| crystal | system | functional | remark | quadrupole coupling C_Q of ¹¹⁵In [MHz] | field-gradient asymmetry η |
|---|---|---|---|---|---|
| amorphous InGaZnO4 of low density (4.75 g/cm³) | In atom (with a share of the trapped electrons; neighbours O at 2.01, 2.18 and 2.21 Å; nearest metal In at 2.77 Å; 2.19 Å from the defect) at an O vacancy (charge 0; the missing O was bonded to 2 In and 1 Zn; nearest metals In at 2.1 Å, In at 2.2 Å, Zn at 2.5 Å, Zn at 2.8 Å and Zn at 3.6 Å) | HSE06 on r2SCAN geometries | such values missed their lab check, which had only other elements; a learned potential made the glass | -403 | 0.77 |